Simulation summary

Calculations on triclinic AuCoF6 [P-1] with rMS-RPBEl yield a hole mass (harmonic mean over directions) of 2.910 m_e and a largest spin moment on one atom of 3.082 μB.

Calculations on tetragonal NaAgIn2Te4 [I-42m] with LMBJ yield a hole mass (harmonic mean over directions) of 0.461 m_e.

Calculations on rhombohedral LaTlSeTe [R3m] with DFT-LDA yield a hole mass (harmonic mean over directions) of 0.320 m_e.

With r²SCAN+D3(BJ), we obtain for a free-standing 2D crystal of monoclinic SnSSe [C2/c] (3 layers) a hole mass (harmonic mean over directions) of 0.586 m_e.

Calculations on a free-standing 2D crystal of rhombohedral SiBiTe3 [R-3] (3 layers) with rVV10 yield a hole mass (harmonic mean over directions) of 0.547 m_e.

Calculations on monoclinic Ga4SeSTe4 [Cm] with MVS (remark: doubtful) yield a hole mass (harmonic mean over directions) of 0.581 m_e.

With r2SCAN meta-GGA, we obtain for Be2Ge2PSb2As [P1] a hole mass (harmonic mean over directions) of 0.150 m_e, a shear modulus (Hill average) of 50.94 GPa, a Young's modulus (Hill average) of 122.8 GPa, an energy of mixing from Be2Ge2PAs3 and Be2Ge2PSb3 in the C2 structure of 6.739 meV/atom, a Poisson's ratio (Hill average) of 0.205 and a longitudinal speed of sound in a polycrystal of 5.304 km/s.

With DFT (PBEsol), we obtain for tetragonal KAg2VO4 [I-42m] a hole mass (harmonic mean over directions) of 0.963 m_e.

Calculations on a free-standing 2D crystal of monoclinic Ca2MnBr6 [C2/m] (2 layers) with HSE06 hybrid DFT (remark: doubtful) yield a hole mass (harmonic mean over directions) of 0.931 m_e.

Calculations on monoclinic Rb2CaZn2Se2S2 [Cm] with TASK (remark: doubtful) yield a hole mass (harmonic mean over directions) of 1.013 m_e.

Calculations on tetragonal Nb4Ir4Ga2BiSb [I-4] with HSE06 hybrid DFT yield a hole mass (harmonic mean over directions) of 0.458 m_e and an energy of mixing from Nb2Ir2GaBi and Nb2Ir2GaSb in the I-42d structure of 1.497 meV/atom.

Calculations on orthorhombic GaAl2As3 [Cmc21] with r2SCAN meta-GGA yield a hole mass (harmonic mean over directions) of 0.278 m_e.

Calculations on Sr5Ta4O15 [P-3m1] with GAM yield a hole mass (harmonic mean over directions) of 1.542 m_e.

Calculations on a free-standing 2D crystal of monoclinic Ge2SnF8 [C2/m] (1 layer) with optB88-vdW yield a hole mass (harmonic mean over directions) of 2.978 m_e.

With DFT (PBEsol), we obtain for orthorhombic SiO2 [P212121] a hole mass (harmonic mean over directions) of 1.786 m_e.

Calculations on monoclinic In6AlGa3P4As6 [Pm] with r2SCAN meta-GGA yield a hole mass (harmonic mean over directions) of 0.117 m_e and an energy of mixing from In3Ga2P2As3 and In3Al2P2As3 in the R3m structure of -2.025 meV/atom.

Calculations on monoclinic Ba2SrCaTe4 [P2/m] with r2SCAN meta-GGA yield a hole mass (harmonic mean over directions) of 0.418 m_e, a shear modulus (Hill average) of 20.32 GPa, a Young's modulus (Hill average) of 50.79 GPa, a Poisson's ratio (Hill average) of 0.249, a longitudinal speed of sound in a polycrystal of 3.562 km/s and a transverse speed of sound in a polycrystal of 2.057 km/s.

Calculations on a free-standing 2D crystal of monoclinic Hf3PtS8 [P2/m] (2 layers) with TASK yield a hole mass (harmonic mean over directions) of 0.599 m_e.

With DFT (PBEsol), we obtain for monoclinic Rb2AsSnH [P21/m] a hole mass (harmonic mean over directions) of 0.372 m_e.

Calculations on orthorhombic Y2SSe2 [Immm] with GLLB-SC yield a hole mass (harmonic mean over directions) of 0.501 m_e.

With rVV10, we obtain for a free-standing 2D crystal of monoclinic SnPt2O6 [C2/m] (1 layer) a hole mass (harmonic mean over directions) of 1.508 m_e.

With DFT (PBEsol), we obtain for monoclinic Sn2Ge6Se3STe4 [Pm] (remark: doubtful: the gap is so narrow that the bands may be inverted) a hole mass (harmonic mean over directions) of 0.121 m_e.

Calculations on monoclinic In2Al2BAs3P2 [Cm] with r2SCAN meta-GGA (remark: doubtful) yield a hole mass (harmonic mean over directions) of 0.344 m_e.

Calculations on La4Ag2As4SO [Cm] with r2SCAN meta-GGA yield a hole mass (harmonic mean over directions) of 0.447 m_e.